DFT results

At the HISS level, an O vacancy with added 2 Cl near the interface of SiO2 on Si(001) (model 2) (0.8 Å into the Si from interface 1) (remark: one site in one model; one charge is only metastable; the passivant doesn't stay bonded at the defect; includes a wider rearrangement of the stack; the same calculation in HSE06 missed its lab check) shows a 0/-2 CTL with respect to the VBM of Si of 2.15 eV.

According to TASK, nitrogen vacancy near the Si3N4/Si(111) interface (0.8 Å into the amorphous Si3N4 from interface 1, at a site bonded to 3 Si) (remark: one site in one model; a metastable level in HSE06; the same calculation in HSE06 missed its lab check) has a 0/-1 CTL with respect to the VBM of Si of 0.81 eV.

At the HISS level, a near-interface Si vacancy in HfO2/Si(001) (4.6 Å into the Si from interface 2, the lower (001) face of Si against HfO2, at a site bonded to 4 Si) (remark: one site in one model; a nearby site is lower; a lower state of another sort isn't counted; the defect moves or rebonds away from this site; not converged with the cell's size; the same calculation in HSE06 missed its lab check) shows a 0/-1 CTL with respect to the VBM of Si of 1.06 eV and a -1/-2 CTL with respect to the VBM of Si of 1.34 eV.

At the TASK level, a near-interface V_O–H complex for Al-doped HfO2/SiO2 on Si(001) (0.5 Å into the amorphous SiO2 from interface 2, the first interface of SiO2 with HfO2) (remark: one site in one model; one charge is only metastable; includes a wider rearrangement of the stack; the same calculation in HSE06 missed its lab check) shows a +1/0 CTL with respect to the VBM of Si of 1.60 eV.

At the TASK level, an O vacancy near the interface of Hf0.5Zr0.5O2/SiO2 on Si(001) (0.1 Å into the amorphous SiO2 from interface 2, the first interface of SiO2 with Hf0.5Zr0.5O2, at a site bonded to 1 Hf + 1 Si + 1 Zr) (remark: one site in one model; not converged with the cell's size; the same calculation in HSE06 missed its lab check) shows a +2/+1 CTL with respect to the VBM of Si of 0.87 eV.

According to HISS, a near-interface Si vacancy in Al2O3/Si(001) (8.6 Å into the Si from interface 2, the lower (001) face of Si against Al2O3, at a site bonded to 4 Si) (remark: one site in one model; a nearby site is lower; a lower state of another sort isn't counted; not converged with the cell's size; the same calculation in HSE06 missed its lab check) has a -1/-2 CTL with respect to the VBM of Si of 1.16 eV.

At the TASK level, a Si vacancy near the interface of Si4O5N2 on Si(001) (3.4 Å into the Si from interface 1, at a site bonded to 4 Si) (remark: one site in one model; a nearby site is lower; a lower state of another sort isn't counted; not converged with the cell's size; the same calculation in HSE06 missed its lab check) shows a -1/-2 CTL with respect to the VBM of Si of 0.99 eV.

At the HISS level, H_i near the interfaces of ZrO2 with a SiO2 interlayer on Si(001) (2.1 Å into the amorphous SiO2 from interface 2, the first interface of SiO2 with ZrO2, bonded to 1 O at charge +1, bonded to 1 Zr at charge -1) (remark: one site in one model; the same calculation in HSE06 missed its lab check) shows a +1/-1 CTL with respect to the VBM of Si of 0.49 eV.